crystal & space group & theory & remark & magnetization M [Bohr magnetons per atom] \\
\hline
Ru$_2$CuOI$_6$ & Cm & r2SCAN+rVV10 & the magnetic order is undecided & 0.10 \\
BiSb$_2$Se$_5$ & Pnnm & r2SCAN+rVV10 & - & 0.00 \\
Ti4Mo & Fmmm & DFT-r2SCAN & - & 0.00 \\
NaK$_2$CsGe$_2$Si$_2$ & Pnma & r2SCANh & - & 0.00 \\
Ga$_2$GeO$_5$ & Pnnm & DFT-r2SCAN & - & 0.00 \\
RhOSe & F-43m & r2SCAN+rVV10 & - & 0.00 \\
Cu5O4F & P1 & DFT-HSE06 & - & 0.00 \\
AgNbLa$_2$ & P2$_1$/c & DFT-r2SCAN & - & 0.03 \\
WRuO$_6$ & P2/m & r2SCAN+rVV10 & - & 0.00 \\
LaBiSnO6 & P2/c & r2SCAN+rVV10 & - & 0.00 \\
AlZnN & P6$_3$mc & DFT-r2SCAN & - & 0.00 \\
Nb$_3$U & Fm-3m & DFT-r2SCAN & - & 0.00 \\
Sn$_2$CuO$_3$ & Pm & r2SCAN+rVV10 & - & 0.00 \\
Ni3VO5 & R-3m & r2SCAN+U & - & 0.00 \\
SiP$_2$N$_4$S & Pca2$_1$ & r2SCAN+rVV10 & - & 0.00 \\
Rh$_2$SiSe$_5$ & Cm & r2SCAN+rVV10 & - & 0.00 \\